compound & space group & functional & bulk modulus B_0 [GPa] \\
\hline
OsSb₂O₆ & P1̄ & DFT (r2SCAN) & 98 \\
FeWO₃F₃ & R3 & r2SCAN+U+rVV10 & 37 \\